Simulation summary

HISS predicts that a Mo atom occupying a Ta lattice site in ZrTaIr2Si2 [P2_1/m] (site fraction 1/4) has a density of electronic states g(E) within roughly 0.4 eV on either side of the Fermi level of 0.329 states/eV per atom.
r2SCAN predicts that ZnBa2CuO4 [P4/mmm] has a density of electronic states g(E) within roughly 0.4 eV on either side of the Fermi level of 0.097 states/eV per atom.
PBEsol predicts that Si substituting for Ga (5-fold site) in TbGa6 [P4/nbm] (1 in 24) has a density of electronic states g(E) within roughly 0.4 eV on either side of the Fermi level of 1.048 states/eV per atom, a spin polarisation near the Fermi level of -81.37 %, a net spin magnetic moment per cell of 23.12 μB and a maximum local spin moment of 5.816 μB.
BLYP predicts that Sc3Rh2Ag [P4/mmm] has a density of electronic states g(E) within roughly 0.4 eV on either side of the Fermi level of 0.681 states/eV per atom.
r2SCAN predicts that Au6Zn8Sn [R-3] has a density of electronic states g(E) within roughly 0.4 eV on either side of the Fermi level of 0.240 states/eV per atom.
r²SCAN+SOC predicts that a neutral Ti-on-Ta antisite (site 2 of 3) in Ta2TiC3 [Pmmm] (48-atom host supercell) has a density of electronic states g(E) within roughly 0.4 eV on either side of the Fermi level of 0.297 states/eV per atom.
PBEsol gives ScNi2Ag [P4/mmm] a density of electronic states g(E) within roughly 0.4 eV on either side of the Fermi level of 0.405 states/eV per atom.
r2SCAN gives W2Ru3Ir3 [P-6m2] a density of electronic states g(E) within roughly 0.4 eV on either side of the Fermi level of 0.516 states/eV per atom.
PBEsol gives a Ga atom occupying a Pd lattice site in A15 V3Pd [Pm-3n] (25% Ga doping) a density of electronic states g(E) within roughly 0.4 eV on either side of the Fermi level of 1.129 states/eV per atom.
SCAN gives SnGe11 [P1] a density of electronic states g(E) within roughly 0.4 eV on either side of the Fermi level of 0.035 states/eV per atom.
HSE06 gives a neutral La-site vacancy (15-fold site) in Mg3La4Co2 [P2/m] (36-atom host supercell) a density of electronic states g(E) within roughly 0.4 eV on either side of the Fermi level of 0.684 states/eV per atom.
r²SCAN+SOC gives Ti6PdSb [Pm-3] a density of electronic states g(E) within roughly 0.4 eV on either side of the Fermi level of 1.062 states/eV per atom.